At the r2SCAN meta-GGA level, Mn4P6N12S (I-43m) shows a modulus of elasticity in shear of 70.0 GPa, a Young's modulus of 182 GPa, a Poisson ratio (ν) of 0.30, a theoretical density of 3.51 g/cm^3, an incompressibility K of 153 GPa and a universal elastic anisotropy index of 0.34. According to r2SCAN meta-GGA, Y2MnAgC (P4/mmm) has a modulus of elasticity in shear of 58.5 GPa, a Young's modulus of 145 GPa, a Poisson ratio (ν) of 0.24, a theoretical density of 6.04 g/cm^3, an incompressibility K of 92.3 GPa and a universal elastic anisotropy index of 0.44. At the r2SCAN meta-GGA level, Sr₄Zn₃Ga intermetallic (#25) shows a modulus of elasticity in shear of 13.3 GPa, a Young's modulus of 34.5 GPa, a Poisson ratio (ν) of 0.30, a theoretical density of 4.10 g/cm^3, an incompressibility K of 28.2 GPa and a universal elastic anisotropy index of 0.80. At the r2SCAN meta-GGA level, CaZrTeO₆ (#163) shows a modulus of elasticity in shear of 51.3 GPa, a Young's modulus of 132 GPa, a Poisson ratio (ν) of 0.29, a theoretical density of 4.79 g/cm^3, an incompressibility K of 90.3 GPa and a universal elastic anisotropy index of 0.80. At the r2SCAN meta-GGA level, HfPd₃In₂ intermetallic (#65) shows a modulus of elasticity in shear of 43.0 GPa, a Young's modulus of 116 GPa, a Poisson ratio (ν) of 0.35, a theoretical density of 11.3 g/cm^3, an incompressibility K of 132 GPa and a universal elastic anisotropy index of 0.40. At the r2SCAN+rVV10 level, CsLi₂Br₃ (cesium lithium bromide) (#71) shows a modulus of elasticity in shear of 9.5 GPa, a Young's modulus of 24.9 GPa, a Poisson ratio (ν) of 0.30, a theoretical density of 3.78 g/cm^3, an incompressibility K of 20.8 GPa and a universal elastic anisotropy index of 2.5. At the r2SCAN meta-GGA level, NdNi₂P₂ (neodymium nickel phosphide) (#139) shows a modulus of elasticity in shear of 87.4 GPa, a Young's modulus of 217 GPa, a Poisson ratio (ν) of 0.24, a theoretical density of 7.28 g/cm^3, an incompressibility K of 138 GPa and a universal elastic anisotropy index of 0.37. According to r2SCAN meta-GGA, Y₂ZrNi₉ intermetallic (#166) has a modulus of elasticity in shear of 64.7 GPa, a Young's modulus of 170 GPa, a Poisson ratio (ν) of 0.32, a theoretical density of 8.04 g/cm^3, an incompressibility K of 155 GPa and a universal elastic anisotropy index of 0.16. At the r2SCAN meta-GGA level, Nb₄FeSi₃ (niobium iron silicide) (#140) shows a modulus of elasticity in shear of 102 GPa, a Young's modulus of 261 GPa, a Poisson ratio (ν) of 0.28, a theoretical density of 7.04 g/cm^3, an incompressibility K of 196 GPa and a universal elastic anisotropy index of 0.51. According to r2SCAN meta-GGA, LaMgRu₂Ge₂ (lanthanum magnesium ruthenium germanide) (#99) has a modulus of elasticity in shear of 45.9 GPa, a Young's modulus of 118 GPa, a Poisson ratio (ν) of 0.29, a theoretical density of 7.08 g/cm^3, an incompressibility K of 89.0 GPa and a universal elastic anisotropy index of 1.3. At the r2SCAN meta-GGA level, Ir2MnGa (Fm-3m) shows a modulus of elasticity in shear of 92.9 GPa, a Young's modulus of 247 GPa, a Poisson ratio (ν) of 0.33, a theoretical density of 15.2 g/cm^3, an incompressibility K of 238 GPa and a universal elastic anisotropy index of 1.2. At the r2SCAN meta-GGA level, LaYRu2Zn (Imm2) shows a modulus of elasticity in shear of 29.0 GPa, a Young's modulus of 79.4 GPa, a Poisson ratio (ν) of 0.37, a theoretical density of 7.97 g/cm^3, an incompressibility K of 98.3 GPa and a universal elastic anisotropy index of 0.78. According to r2SCAN meta-GGA, Sc₂SiS (#166) has a modulus of elasticity in shear of 47.7 GPa, a Young's modulus of 121 GPa, a Poisson ratio (ν) of 0.26, a theoretical density of 3.24 g/cm^3, an incompressibility K of 85.0 GPa and a universal elastic anisotropy index of 1.2. At the r2SCAN meta-GGA level, AgMnOTe (#129) shows a modulus of elasticity in shear of 22.9 GPa, a Young's modulus of 61.8 GPa, a Poisson ratio (ν) of 0.35, a theoretical density of 6.40 g/cm^3, an incompressibility K of 56.7 GPa and a universal elastic anisotropy index of 4.9. At the r2SCAN meta-GGA level, VNiRuPt intermetallic (#47) shows a modulus of elasticity in shear of 134 GPa, a Young's modulus of 334 GPa, a Poisson ratio (ν) of 0.25, a theoretical density of 12.8 g/cm^3, an incompressibility K of 225 GPa and a universal elastic anisotropy index of 0.78. At the r2SCAN+rVV10 level, C₅H₆N₂O₄ (#2) shows a modulus of elasticity in shear of 7.6 GPa, a Young's modulus of 19.9 GPa, a Poisson ratio (ν) of 0.31, a theoretical density of 1.71 g/cm^3, an incompressibility K of 15.4 GPa and a universal elastic anisotropy index of 5.9. At the r2SCAN meta-GGA level, ZrNi₂Si₃ (zirconium nickel silicide) (#139) shows a modulus of elasticity in shear of 105 GPa, a Young's modulus of 262 GPa, a Poisson ratio (ν) of 0.25, a theoretical density of 5.81 g/cm^3, an incompressibility K of 172 GPa and a universal elastic anisotropy index of 0.13. At the r2SCAN meta-GGA level, CoIr₂ intermetallic (#8) shows a modulus of elasticity in shear of 157 GPa, a Young's modulus of 403 GPa, a Poisson ratio (ν) of 0.28, a theoretical density of 18.4 g/cm^3, an incompressibility K of 308 GPa and a universal elastic anisotropy index of 0.14. According to r2SCAN meta-GGA, Mg₃Ni₂In₂ intermetallic (#166) has a modulus of elasticity in shear of 33.3 GPa, a Young's modulus of 87.0 GPa, a Poisson ratio (ν) of 0.31, a theoretical density of 5.66 g/cm^3, an incompressibility K of 72.0 GPa and a universal elastic anisotropy index of 0.54. According to r2SCAN meta-GGA, Hf₄RuCu intermetallic (#123) has a modulus of elasticity in shear of 67.7 GPa, a Young's modulus of 175 GPa, a Poisson ratio (ν) of 0.29, a theoretical density of 13.1 g/cm^3, an incompressibility K of 140 GPa and a universal elastic anisotropy index of 0.15. According to r2SCAN meta-GGA, SrYMg₂Ni₈ intermetallic (#160) has a modulus of elasticity in shear of 51.8 GPa, a Young's modulus of 135 GPa, a Poisson ratio (ν) of 0.31, a theoretical density of 6.68 g/cm^3, an incompressibility K of 117 GPa and a universal elastic anisotropy index of 0.11. At the r2SCAN meta-GGA level, Sc₆Sn₂C (scandium tin carbide) (#225) shows a modulus of elasticity in shear of 37.3 GPa, a Young's modulus of 97.2 GPa, a Poisson ratio (ν) of 0.30, a theoretical density of 4.64 g/cm^3, an incompressibility K of 82.1 GPa and a universal elastic anisotropy index of 2.0. At the r2SCAN meta-GGA level, LaIr2Al9 (I41/amd) shows a modulus of elasticity in shear of 61.7 GPa, a Young's modulus of 158 GPa, a Poisson ratio (ν) of 0.28, a theoretical density of 6.35 g/cm^3, an incompressibility K of 122 GPa and a universal elastic anisotropy index of 0.17. According to r2SCAN+rVV10, InAlSb2 (R3m) has a modulus of elasticity in shear of 26.8 GPa, a Young's modulus of 68.4 GPa, a Poisson ratio (ν) of 0.28, a theoretical density of 5.03 g/cm^3, an incompressibility K of 51.2 GPa and a universal elastic anisotropy index of 0.52.